| crystal | system | theory | remark | result |
|---|---|---|---|---|
| Zr_Hf point defect in suspended monolayer 1T-HfS2 | - | HSE06 hybrid DFT | the defect holds the carrier little better than the perfect sheet does; such values missed their lab check | charge-state transition level (2+/0) referenced to the VBM -0.27 eV; charge-state transition level (2+/0) under the CBM 2.45 eV; (+2/0) charge transition level relative to the vacuum level -7.33 eV |
| gas-phase dissociative electron attachment e⁻ + AlCl2(OiPr) → AlCl2⁻ + OiPr | - | PBE0-D3(BJ)//ωB97X-D3(BJ) | not checked against measurements | Eth (thermochemical, 0 K) 2.40 eV |
| isolated neutral Be–Lu atom pair | pair potential normalized to the Coulomb repulsion of the bare nuclei, lowest electronic state obtained | scalar-relativistic r2SCAN | not checked against measurements | φ(r = 0.15 Å) 0.312; φ(r = 0.2 Å) 0.230; φ(r = 0.25 Å) 0.174; φ(r = 0.3 Å) 0.135; φ(r = 0.35 Å) 0.107; φ(r = 0.4 Å) 0.0858 |
| InGaZnO4 in the amorphous state | O atom (bonded to 1 In, 1 Ga and 2 Zn; 2.74 Å from the defect) at an O vacancy (charge +2; the missing O was bonded to 1 In and 3 Zn; nearest metals Zn at 2.0 Å, Zn at 2.1 Å, In at 2.3 Å, Zn at 2.6 Å and In at 3.2 Å) | r2SCAN meta-GGA | such values missed their lab check; a learned potential made the glass | C_Q (e²qQ/h) of ¹⁷O -1.85 MHz; ηQ 0.79 |